First-principles data

compound	functional	remark	result
silver(001) coating on N-ended ε-TaN-structured tantalum nitride (11−21)	r2SCAN+rVV10	-	work of interfacial separation per unit area 1.62 J/m²; W_adh (upper limit 2 × metal surface energy) 1.62 J/m²; Young's contact angle 75 °; interfacial distance 1.69 Å
lead(111) coating on lanthanum scandate (100)	r2SCAN+rVV10	this method failed a lab check: a work of adhesion's change between two substrates	work of interfacial separation per unit area 0.67 J/m²; W_adh (upper limit 2 × metal surface energy) 0.67 J/m²; Young's contact angle 64 °